With HSE06+D3(BJ), we obtain for Mg2CdZn3O6 (R3) (remark: doubtful: it includes the strain energy of another functional's geometry) an energy of mixing ΔE_mix (reference states: MgZnO2 and CdZnO2, both in space group P3m1) of -7.491 meV atom⁻¹.